First-principles data

We ran DFT-r2SCAN on TaNbPdPt in P4mm, No. 99 and found that its worst-axis ρ0λ is 17.9 ×10⁻¹⁶ Ω m².
When Zr2InC MAX phase in P63/mmc is calculated with DFT-r2SCAN, the worst-axis ρ0λ is 76.1 ×10⁻¹⁶ Ω m².
We ran DFT-r2SCAN on MoCoNi₂ in Cmcm, No. 63 and found that its worst-axis ρ0λ is 23.8 ×10⁻¹⁶ Ω m².
We ran DFT-r2SCAN on ZrMn₅Al₇ in Cm, No. 8 and found that its worst-axis ρ0λ is 43.9 ×10⁻¹⁶ Ω m².
We ran DFT-r2SCAN on Ti₁₂Sb₃Te in Pmmm, No. 47 and found that its worst-axis ρ0λ is 21.2 ×10⁻¹⁶ Ω m² and its spin polarization P of the electric current is 18 %.
We ran r2SCAN+rVV10 on Ba2RhCu in P63/mmc and found that its worst-axis ρ0λ is 67.7 ×10⁻¹⁶ Ω m².
When Ba₃OsO₆ in P1̄, No. 2 is calculated with DFT-r2SCAN, the worst-axis ρ0λ is 291 ×10⁻¹⁶ Ω m².
We ran DFT-r2SCAN on BaMgPd₂Ga₂ in P3̄m1, No. 164 and found that its worst-axis ρ0λ is 50.4 ×10⁻¹⁶ Ω m².